Computed values

formula  space group  method  remark  total magnetic moment per atom [Bohr magnetons per atom]
HfBaN2  P4/nmm  HSE06 hybrid DFT  -  0.00
Sn3NiHf5  P63/mcm  DFT (PBEsol)  -  0.00
Nb4Ti3Ra2O18  P21/c  r2SCAN meta-GGA  -  0.00
Nb3KO8  Cmcm  r2SCAN meta-GGA  -  0.00
LaMg5Pd2  Immm  r2SCAN meta-GGA  -  0.00
Ti2N  Cmcm  DFT (PBEsol)  -  0.00
RbBO2  R-3c  r2SCAN meta-GGA  -  0.00
ordered Mg0.25Cd0.75S  P-43m  r2SCAN meta-GGA  -  0.00
Sn4Cu3CaO12  Im-3  HSE06 hybrid DFT  the magnetic order is undecided  0.15
Fe2La2Si2C  C2/m  r2SCAN meta-GGA  -  0.00
Ni8Pd3As4  Fm-3m  DFT (PBEsol)  -  0.00
Mn7SiO12  I41/acd  r2SCAN+U  -  1.45